DFT results

| Crystal | Symmetry | System | Functional | Result |
|---|---|---|---|---|
| adsorbate-free Cu (111) facet | - | Zr atom (bonded to 4 N, and to Cu of the surface) of intact adsorbed Zr(NMe2)4, θ = 0.67 nm⁻² | r2SCAN on r2SCAN+rVV10 geometries | ground-state q_Bader(Zr) 2.27 e; final-state partial charge on Zr from Bader analysis, including the charge of the core hole 2.08 e; screening electrons gained by the adsorbate with the core hole (Bader count, which overstates charge transfer) 0.75 |
| monoclinic ZrO2 | P21/c | C on O's site next to La on Zr's site, charge +3, on the O site with 3 Zr at 2.05 to 2.16 Å | r2SCAN | q_Bader(Zr) for one atom 3.2 Å from the defect center 2.62 e; q_Bader(Zr) for one atom 3.3 Å from the defect center 2.62 e; ⟨q_Bader⟩ over 2 O atoms at 3.3 Å from the defect centre -1.30 e; q_Bader(O) for one atom 3.5 Å from the defect center -1.32 e; q_Bader(O) for one atom 3.6 Å from the defect center -1.34 e; q_Bader(O) for one atom 3.7 Å from the defect center -1.34 e |
| ZrSiO4 | I4_1/amd | complex formed by a N substitutional on O and a N substitutional on O, net charge 0 e | r2SCAN | q_Bader(Zr) for one atom 2.0 Å from the defect center 2.61 e; q_Bader(Si) for one atom 2.1 Å from the defect center 3.15 e; q_Bader(Si) for one atom 2.2 Å from the defect center 3.15 e; q_Bader(O) for one atom 2.5 Å from the defect center -1.49 e; q_Bader(O) for one atom 2.6 Å from the defect center -1.49 e; q_Bader(Zr) for one atom 2.7 Å from the defect center 2.71 e |
| V2N | P-31m | vacancy-mediated Zr diffusion, substituting for V, as a complex with a vacant V site | r2SCAN | QTAIM (Bader) net atomic charge of Zr at the saddle point 1.43 e; μ(Zr) at the transition state 0.01 μB; relaxation volume at the saddle point 5.3 Å3; minimum Zr-N distance at the transition state 2.10 Å |